{"formula": "short-circuited Pt/o-Hf₀.₅Zr₀.₅O₂/Pt heterostructure (polar Pca2_1 phase, all layers (111)-oriented)", "case": "6 cation planes thick, ordered alloy, fcc Pt strained to fit the film, abrupt single-domain model, polarization counted from cubic fluorite, with 1/2 O removed for each outermost cation at its top interface, polarized toward the top interface", "xc": "PBEsol with a finer k-mesh on r²SCAN+rVV10 geometries", "remark": "the same calculation in HSE06 missed its lab check; an electrode reconstructed", "electron barrier (interface that the polarization points away from) [eV]": 2.09, "electron barrier (interface that the polarization points toward) [eV]": 1.90, "hole barrier (interface that the polarization points away from) [eV]": 1.93, "hole barrier (interface that the polarization points toward) [eV]": 2.12}
{"formula": "a shorted capacitor of polar (Pca21) HfO2 (111) between Re(0001) electrodes", "case": "6 cation planes thick, hcp Re strained to fit the film, abrupt single-domain model, polarization counted from cubic fluorite", "xc": "r²SCAN+rVV10", "remark": "the same calculation in HSE06 missed its lab check", "electron barrier (interface that the polarization points away from) [eV]": 1.92, "electron barrier (interface that the polarization points toward) [eV]": 2.11, "hole barrier (interface that the polarization points away from) [eV]": 3.02, "hole barrier (interface that the polarization points toward) [eV]": 2.83}